Computed values

- Hf1 Mo1 N1 (#129), (1 0 0) surface, 9.5-Å-thick slab: HSE06 DOS near EF (about ±0.2 eV) 0.404 states/eV per atom
- Cl2 Rb1 (#139), (1 0 0) surface, 6.7-Å-thick slab: TASK EA 3.22 eV
- Hg1 S3 Te1 Zn3 (#8), Li on the Hg site, 1 out of 4: r2SCAN+D4 calculated highest occupied to lowest unoccupied eigenvalue gap 0.000 eV
- CmPd₃ (#221): OFR2 (remark: not the ground state) calculated electronic band gap 0.00 eV
- Al6 Ir5 Rh1 (#65), (0 1 0) surface, 12.7-Å-thick slab: r2SCAN+SOC workfunction 5.06 eV
- Cs4 Fe2 O5 (#15): HISS (remark: not the ground state) calculated largest energy gap near the Fermi level 3.681 eV, calculated highest occupied to lowest unoccupied eigenvalue gap 3.681 eV, largest local magnetic moment (spin contribution) 3.930 μB
- As1 Pt1 Sb1 (#198): r2SCAN optical absorption threshold at 10 per micron 0.987 eV, R(589 nm) 53.18 %, n(589 nm) 5.209, imaginary refractive index (589 nm) 2.440, n(193 nm) 1.528, imaginary refractive index (193 nm) 2.308
- Ni1 Rh1 Ta3 V3 (#146): AM05 (remark: doubtful: it includes the strain energy of another functional's geometry) alloy formation enthalpy from the Pm3̄ parent compounds V₆RhNi and Ta₆RhNi 19.84 meV/atom
- Ir1 Nb2 Pd1 (#123): rev-vdW-DF2 DOS near EF (about ±0.2 eV) 0.798 states/eV per atom, ⟨vF⟩ 5.092 10⁵ m/s
- C1 Ge1 Si2 (#42): PBEsol calculated electronic band gap 0.00 eV
- As2 In3 P1 (#164), (101̄0) surface, 13.7-Å-thick slab: r2SCAN specific surface energy 0.70 J/m^2
- Au2 In1 Zn2 (#127), (1 0 0) surface, 3.9-Å-thick slab: PBEsol+SOC workfunction 4.39 eV